Calculated properties

| formula | symmetry | system | functional | remark | result |
|---|---|---|---|---|---|
| gas-phase dissociative electron attachment e⁻ + Mn(OH)(acac) → Mn(acac)⁻ + OH | - | acac: acetylacetonato | r2SCAN-D4//ωB97X-D3(BJ) | not checked against measurements | reaction threshold energy from thermochemistry at 0 K 3.95 eV |
| gas-phase reaction NiF2 + SiH4 → NiHF + SiH3F | - | - | transition-state theory on CCSD(T)//PBE0-D3(BJ) | not checked against measurements; the program warned about an electronic state; oxidative addition wasn't searched | log10 of the pseudo-first-order rate coefficient (s⁻¹) at 200 °C under 100 Pa of the co-reactant 2.9; log10 of the pseudo-first-order rate coefficient (s⁻¹) at 300 °C under 100 Pa of the co-reactant 3.0; log10 of the pseudo-first-order rate coefficient (s⁻¹) at 400 °C under 100 Pa of the co-reactant 3.2 |
| OCCH2CC(O)O adsorbed on Ir(100) | - | - | RPBE//rev-vdW-DF2 | the same calculation in rev-vdW-DF2 missed its lab check | E_form (ref. H2O(g), CH4(g), H2(g)) 6.48 eV |
| clean Si(001)-2×1 | - | band of the Ge-H stretch of GeH bonded to Ge and two Si (one mode per cell) at the reacting site after the step SiHCl3(g) → SiCl3* + H* (at the two atoms of one dimer (bare Ge and bare Ge)), 2.4 nm² cell | r2SCAN+rVV10 | not checked against measurements; the product may have lower forms | infrared intensity I_⊥ (per cell, field perpendicular to the surface plane) 14 km/mol |
| amorphous TeO2 network | - | reaction Te-O + HF → Te-F + H-O of one molecule with one Te-O bond, at the bond with the lowest transition state found | PBE0-D3(BJ) on r2SCAN+rVV10 geometries | barely checked against measurements; a learned potential made the glass; probably about 0.2 eV too low, to judge by coupled cluster on molecules; the molecule may have easier ways to react | reaction barrier measured from the molecule's most stable state beside the bond 0.61 eV |
| elementary step cyclo[C(CH2)CHCHCHCH]* → cyclo[C(CH)CHCHCHCH]* + H* on Si-terminated HfSi (210), axes b < c < a | - | - | optB88-vdW//rev-vdW-DF2 | not checked against measurements | Δ_rE for separately adsorbed species 0.49 eV |
| amorphous Ga-Zn oxide (Ga:Zn = 2:1) | - | O atom (bonded to 2 Ga and 2 Zn; 2.21 Å from the defect) at an O vacancy (charge +2; the missing O was bonded to 2 Ga and 2 Zn; nearest metals Ga at 2.1 Å, Ga at 2.3 Å, Zn at 2.4 Å, Zn at 2.7 Å and Ga at 3.6 Å) | r²SCAN | such values missed their lab check; a learned potential made the glass | C_Q (e²qQ/h) of ¹⁷O -3.63 MHz; electric-field-gradient (EFG) asymmetry η 0.73 |
| polar orthorhombic (Pca21) Hf0.75Zr0.25O2 with Si on 3.12% of the cation sites | - | stress-free, one quasi-random Hf23Zr8SiO64 cell | r2SCAN+rVV10 | - | density ρ 9.199 g cm⁻³; effective polar phonon wavenumber 299 cm⁻¹ |
| a-SiO2 surface at a free OH coverage of 1.4 per nm² | - | one impact of a neutral 50 eV Ar atom, incident at 75° from the normal, on a line that passes 1.09 Å from O 0.7 Å below the top and 0.87 Å from Si 1.7 Å below the top, slab at 0 K, at the moment of the greatest force on the projectile | r2SCAN molecular dynamics | one trajectory, not a mean; a learned potential made the glass | force F exerted on the projectile 50.1 eV/Å; r_NN(projectile–Si) 1.50 Å; projectile position along the inward surface normal, with the highest host atom as zero 0.42 Å |
| gas-phase proton-transfer reaction Rh(OH)Cl2 + H2O → Rh(OH)2Cl + HCl | - | - | collision-limit rate theory on PBE0-D3(BJ)//ωB97X-D3(BJ) | the same calculation in ωB97M-V missed its lab check on rates; no saddle was found, and the real rate may be far lower; a ground state's spin is unsure | upper bound on log10(k_∞/cm³ molecule⁻¹ s⁻¹) at 100 °C -16.6; upper bound on log10(k_∞/cm³ molecule⁻¹ s⁻¹) at 200 °C -15.2; upper bound on log10(k_∞/cm³ molecule⁻¹ s⁻¹) at 300 °C -14.2; upper bound on log10(k_∞/cm³ molecule⁻¹ s⁻¹) at 400 °C -13.5 |
| V2N | #162 | Pd substitutional on vanadium (Pd_{V}) | RPBE on r2SCAN geometries | not checked against measurements | solution energy of Pd relative to bulk Pd and bulk V 2.81 eV |
| aqueous In(OH)2(H2O)-AsH2 + HF reaction (In–As cleavage, InAs cluster model) | - | 1 further explicit water, etchant at 1 mol/L, a path on which the metal first binds the new group | r2SCAN-D4/SMD//B3LYP-D4 | this method missed its lab check; includes the metal's uptake of water; the metal may hold too few waters | free energy of the pre-reaction complex with respect to the isolated reactants at 25 °C -23.1 kJ mol⁻¹; G(TS1) − G(separated reactants) for In–F bond formation with H transfer at 25 °C 3.1 kJ mol⁻¹; G_rel of the 1st intermediate (intact bond, new metal-bound group other than H2O, T = 25 °C, referenced to separated reactants) -39.1 kJ mol⁻¹; ΔG‡ of TS2 (3 H transfers) measured from the separated reactants at 25 °C 54.1 kJ mol⁻¹; Gibbs free energy of the second intermediate (bond intact, new non-water ligand on the metal) relative to the separated reactants at 25 °C 17.3 kJ mol⁻¹; Gibbs free energy change from the isolated reactants to transition state 3 (indium–arsenic bond scission) at 25 °C 23.1 kJ mol⁻¹ |
| the gas-phase ligand exchange SiH3F + BH3 → SiH4 + BH2F | - | - | CCSD(T)//ωB97X-D3(BJ) | not checked against measurements | molar reaction enthalpy Δ_rH at T = 298 K -22.3 kJ mol⁻¹ |
| CH3OH* → CH3* + OH* on CH2CHCHCH2-precovered Ru(0001) (2.0 CH2CHCHCH2/nm²) | - | 1.02 nm² cell | RPBE//rev-vdW-DF2 | a structure isn't fully relaxed; a lower path, on which other bonds change too, may exist; it binds differently on the clean surface | coverage-induced shift of the transition-state energy from its clean-surface value, both relative to the gas phase -0.31 eV |
| initially bare CoSi2(111), ending in a Si-Co-Si trilayer, after adsorbing 8.2 N per nm² | - | reaction NH3(g) → N(surface) + 3/2 H2(g), 1.10 nm² cell | rev-vdW-DF2//r2SCAN+rVV10 | not checked against measurements; a rebuilt layer, which a real surface needn't reach | cumulative average reaction energy up to this coverage, starting from zero -0.12 eV |
| bare TiN(100) slab | - | one impact of a neutral 5 eV O atom, incident along the normal, on a line that passes 1.08 Å from N at the top and 1.12 Å from Ti 0.2 Å below the top, slab at 0 K, at the moment of the greatest force on the projectile | RPBE on r2SCAN geometries | not checked against measurements; one trajectory, not a mean | potential energy relative to the slab at rest and the projectile at infinity 2.41 eV |
| a-Si3N4 carrying 4.3 F and 4.3 NH per square nanometre | - | O atom (bonded to 2 Si of the surface) of adsorbed atomic O, coverage 0.86 per nm² | HSE06 ΔSCF on r2SCAN+rVV10 geometries | its lab check passed, but had no case like this; one small patch, and a learned potential made the glass; the surface is metastable, as it has a lower form; a bond of the surface opens | O 1s core-level binding energy (CLBE, from the surface's pre-adsorption vacuum level, aligned to one measured peak) 537.25 eV |
| the transition state of the gas-phase protolysis Ta(NH2)I4 + NH3 → Ta(NH2)2I3 + HI | - | singlet path, step 1 of 2 | ωB97X-D3(BJ) | - | separation of the hydrogen and iodine atoms between which the reaction forms a bond 2.38 Å; H–I Mayer BO (bond made in the reaction) 0.26 |
| bare GaAs (110) substrate | - | C atom (bonded to H and 2 C) of intact adsorbed hexafluoroacetylacetone (enol), coverage 0.74 per nm² | PBEsol ΔSCF on r2SCAN+rVV10 geometries | its lab check passed, but had no case like this | C 1s core-level binding energy (CLBE, from the surface's pre-adsorption vacuum level, aligned to one measured peak) 289.03 eV |
| TaSi2(10-12) surface reaction TaCl5* → TaCl4* + Cl* (Si-terminated slab, 11.8 at./nm² of preadsorbed Si) | - | 1.53 nm² cell | rev-vdW-DF2 | - | length of the breaking Ta-Cl bond in the transition state 3.73 Å; magnitude of the imaginary vibrational wavenumber at the saddle point, slab kept rigid 19 cm⁻¹; q_Bader(ads) at the TS -0.62 e; ZPE difference between transition state and initial state 0.00 eV |
| N diffusion in bulk hcp Ti | - | - | r²SCAN | this method missed its lab check | relative energy of substitutional N, referenced to the most stable N state there 2.90 eV; relative stability of the N interstitial (energy above the lowest-energy N state there) 0.00 eV |
| monoclinic ZrO2 | #14 | interstitial Ru atom (Ru_{i}) | HSE | a lower state may be missing; less sure for a partly filled d or f shell; a charge may not be stable; an unsure finite-size correction; the carriers may be the host's own; the host's gap may be too narrow; this method missed its lab check | (5+/4+) transition level above the valence band 0.19 eV |
| Ga_Al substitutional defect near the Al2O3/Al0.25Ga0.75N(0001) interface | - | 4.8 Å into the amorphous Al2O3 from interface 2, the N face, (000-1), of Al0.25Ga0.75N against Al2O3, at a site bonded to 5 O | TASK | one site in one model; shallow levels aren't counted | sole stable charge state within the Al0.25Ga0.75N band gap 0.00 e |
| O vacancy with added H near the interface of orthorhombic Hf0.5Zr0.5O2(100) on amorphous SiO2 | - | 1.8 Å into the orthorhombic Hf0.5Zr0.5O2 from interface 1 | r²SCAN | one site in one model; shallow levels aren't counted; the passivant doesn't stay bonded at the defect; a nearby site is lower; a lower state of another sort isn't counted; includes a wider rearrangement of the stack; its depth differs with its charge | lowest-formation-energy charge state at the VBM of orthorhombic Hf0.5Zr0.5O2 3 e; lowest-formation-energy charge state at the CBM of orthorhombic Hf0.5Zr0.5O2 -1 e |
| hydroxylated α-Al2O3(0001) surface with 15.3 bridging OH groups per nm² | - | band of the O-H stretch of weakly hydrogen-bonded OH bonded to two Al (mixed with the O-H stretch of hydrogen-bonded OH bonded to two Al; one mode per cell) at the reacting site after the step O-H* + SiH2Cl2 → O-SiH2Cl* + HCl, 1.4 nm² cell | r2SCAN+rVV10 | the product may have lower forms | mean internuclear distance r of the bonds taking part in the stretch 0.960 Å; Cartesian force constant of the bonded pair projected onto the bond axis 49.1 eV/Å²; weight of the assigned motion in the band 52 %; d(H···Cl) 2.34 Å |
| Al3Zr | #139 | unsupported Ø 0.62 nm nanowire with [100] axial orientation, made, D023 structure, 7 atoms per repeat, as Al5Zr2 | r²SCAN | magnetic here, unlike the bulk, perhaps spuriously | largest local magnetic moment on any atom 0.70 Bohr magnetons; minimum local magnetic moment (negative if antiparallel to the largest) -0.07 Bohr magnetons; sum of local magnetic moments per 7-atom cell 0.63 Bohr magnetons |
| GaP | - | vacancy on the Ga sublattice (V_{Ga}), net spin 3 μB at charge 0 and 2 μB at charge -1 | HISS | the spin is unsure | mass-weighted displacement ΔQ between charge states 0 and -1 3.39 amu^½ Å; largest single-atom relaxation between charge states 0 and -1 0.25 Å |
| O atom replacing the N of an N dangling bond backed by two Si, near the Si3N4 interface on polar GaN faces | - | 2.5 Å into the amorphous Si3N4 from interface 2, the N face, (000-1), of GaN against Si3N4 | r²SCAN | one site in one model; its depth differs with its charge; not checked against measurements | ΔE_pass vs. O2 and N2 molecules, Fermi level at the GaN midgap (exothermic < 0) -4.14 eV |
| restructured, hydroxylated h-La2O3(0001) surface bearing OH, after OH-to-Cl exchange at 2.5 sites per nm² | - | 1.20 nm² cell | r2SCAN+rVV10 | a rebuilt layer, which a real surface needn't reach | E_vac(modified) − E_vac(unmodified), each relative to the potential deep in the slab 0.99 eV |
| amorphous indium gallium zinc oxide with an atomic ratio of In:Ga:Zn = 1:2:1 | - | Ga atom (neighbours O at 1.80, 1.83 and 1.85 Å; H at 1.65 Å; nearest metal Ga at 2.84 Å; 1.65 Å from the defect) at an O vacancy holding one H (charge 0; as H on metal; the missing O was bonded to 2 Ga and 1 Zn; nearest metals Zn at 1.7 Å, Ga at 1.9 Å, Ga at 1.9 Å, Ga at 3.1 Å and Zn at 3.3 Å) | HSE06 on r2SCAN geometries | not checked against measurements; a learned potential made the glass; it may ionize in a larger cell; this method's Ga and In couplings were 30 to 70% too small in two measured radicals; the isotropic part lacks core polarization; this form is never the stable one in HSE06 | a_iso for ⁶⁹Ga 448 MHz; smallest-magnitude principal value of the ⁶⁹Ga hyperfine tensor 422 MHz; intermediate-magnitude principal value of the ⁶⁹Ga hyperfine tensor 422 MHz; largest-magnitude principal value of the ⁶⁹Ga hyperfine tensor 499 MHz |
| MgO | - | Li–Na complex (Li_{Mg}–Na_{Mg}), charge 0, spin 1, about C2v symmetry, nucleus: Li with 4 O at 1.96 to 2.11 Å, part of the defect, 2.4 Å from the atom with the most spin | DD-PBE0 on HSE06 geometries | HSE06, which gave the structure, may spread the hole too far | a_iso(⁷Li) -3.95 MHz; ⁷Li dipolar hyperfine coupling T (A∥ = a_iso + 2T) -0.88 MHz; quadrupole coupling constant χ(⁷Li) -0.13 MHz; Voronoi spin population of the atom 0.002 electrons |
| *CH3CH(CH3)NCCH3 → *CH3C(CH3)NCCH3 + *H on NiAl(100) (Al-terminated) | - | - | RPBE//rev-vdW-DF2 | - | activation barrier relative to the adsorbed reactant 0.97 eV |